Within r²SCAN+rVV10, the band of the antisymmetric C-H stretch of CH3 bonded to N (the higher in wavenumber of 2 such; 2 modes per cell) at the reacting site before the step O-H* + (O)2Hf(C5H5)(NMe2)* → (O)3Hf(C5H5)* + HNMe2 (earlier: HfCp(NMe2)3 binds at O-H and loses NMe2 as HNMe2, then the grafted group loses NMe2 as HNMe2 to another O-H) on a-SiO₂ (4.1 OH/nm²) (1.5 nm² cell) (remark: such values missed their lab check in r2SCAN+rVV10; one small patch, and a learned potential made the glass) is found to have a harmonic wavenumber (intensity-weighted mean) of 3066 cm-1, an anharmonic wavenumber (Morse estimate) of 2935 cm-1 and a harmonic wavenumber with D in place of H of 2271 cm-1.